DFT results

Th2CuSi3 [P-6m2] by r2SCAN => unscreened plasma energy of the conduction electrons 4.37 eV, lowest unscreened intraband plasma energy over electric-field directions 2.65 eV, lowest bulk plasmon energy 15.46 eV, solar absorptance of an opaque sample 40 %, light transmittance τv of a 10 nm layer 20 %, hyperbolic spectral bandwidth Δ(ħω) 0.00 eV
rhombohedral CaAg₄In₂ [R3̄m] by r2SCAN => unscreened plasma energy of the conduction electrons 5.71 eV, lowest unscreened intraband plasma energy over electric-field directions 4.80 eV, lowest bulk plasmon energy 7.74 eV, plasmonic quality factor −ε1/ε2 at 633 nm 1.9, solar absorptance of an opaque sample 24 %, light transmittance τv of a 10 nm layer 43 %